Simulation summary

Within revTPSS, AgGa₄Al₄ in I4/mmm, No. 139 is found to have a net magnetization of 0.00 μB/atom.
Within a model fitted to full electron-phonon transport (PBEsol, on bands fitted to HSE06's), 3C-SiC in F-43m (remark: not converged) is found to have a maximum n-type power factor (direction-averaged, from a model fitted to full matrix elements) of 140 μW/(cm K²).